First-principles data

| crystal | system | method | remark | infrared intensity per cell for polarization perpendicular to the surface [km/mol] |
|---|---|---|---|---|
| α-cristobalite SiO₂(101) slab bearing 4.9 single silanols (≡Si-OH) per square nanometer of surface | band of the N-H stretch of NH bonded to C and Hf (one mode per cell) at the reacting site after the step O-HfCl3* + MeNH2 → O-HfCl2(NHMe)* + HCl (earlier: HfCl4 binds at O-H and loses Cl as HCl), supercell cross-section 1.6 nm² | rev-vdW-DF2 | not checked against measurements; the product may have lower forms | 4.1 |